1. ligand-exchange pathway from CuI + TiCl4 to CuCl + TiCl3I in the gas phase: ωB97X-D3(BJ) Cu-Cl distance (new bond in the first product) 2.08 Å, Cu-Cl Mayer bond order (new bond in the first product) 0.94, Hirshfeld charge on the Cu in the first product 0.42 e, Ti-I distance (new bond in the second product) 2.50 Å, Ti-I Mayer bond order (new bond in the second product) 1.30, Hirshfeld charge on the Ti in the second product 0.36 e
2. the reactant complex of the gas-phase ligand exchange CuCl + GeH4 → CuH + GeH3Cl, singlet: ωB97X-D3(BJ) Cu-Cl distance (bond that the reaction breaks) 2.09 Å, Cu-Cl Mayer bond order (bond that the reaction breaks) 0.99, Ge-H distance (bond that the reaction breaks) 1.63 Å, Ge-H Mayer bond order (bond that the reaction breaks) 0.56, Cu-H distance (bond that the reaction forms) 1.60 Å, Cu-H Mayer bond order (bond that the reaction forms) 0.41